ordered Ag2Cd0.5Hg0.5SiSeTe3 (space group Cm) was studied in MACE-MPA-0+D3(BJ) (machine-learned potential), where its cell volume per atom equals 29.5 Å3/atom.

Within DFT-r2SCAN, Al-site Zn in Al2Mo5Ti (space group P-4m2) (25% Zn-doped) is found to have an electronic density of states near the Fermi level (within about 0.4 eV) of 0.721 states/eV per atom.

Within DFT-r2SCAN, the (010) surface of AcCN2F (space group P21/m) (10.3 Å film) is found to have an average nearest-neighbor distance of 1.709 Å, a vertical distance between the film's topmost and bottommost nuclei of 8.677 Å and a shortest interatomic distance of 1.225 Å.

Within DFT (LDA), Al (space group P31m) (remark: doubtful) is found to have an electronic density of states near the Fermi level (within about 0.4 eV) of 0.457 states/eV per atom.

Li2Ga2Se3S (space group C2) was studied in DFT-PBEsol, where its B_0 equals 41 GPa.

YNb2B6 (space group P6/mmm) was studied in DFT-PBEsol, where its elastic modulus C33 equals 412.1 GPa, its elastic modulus C44 equals 235.4 GPa, its Poisson's ratio ν_H in the Hill approximation equals 0.171, its longitudinal sound speed in the polycrystalline material equals 9.203 km/s, its aggregate shear-wave velocity V_S equals 5.797 km/s and its Debye temperature Θ_D from the average sound velocity equals 887.5 K.

Hf-site Ta in a sheet of BrHHfS (1 out of 9) was studied in DFT-r2SCAN, where its substitution energy equals 3.30 eV.

Within DFT-PBEsol, a (110) slab of MoNZr (space group P4/nmm) (9.0 Å thick film) is found to have an electronic density of states near the Fermi level (within about 0.2 eV) of 0.446 states/eV per atom.